First-principles data

* Ca3Hf2ZrBi6 (C2/m): DFT (LDA) (remark: doubtful: it includes the strain energy of another functional's geometry) energy of mixing from CaZrBi2 and CaHfBi2 in the R-3m structure -0.115 meV/atom
* Ca3HfZr2Bi6 (C2/m): r²SCAN+SOC (remark: doubtful: it includes the strain energy of another functional's geometry) energy of mixing from CaZrBi2 and CaHfBi2 in the R-3m structure -0.185 meV/atom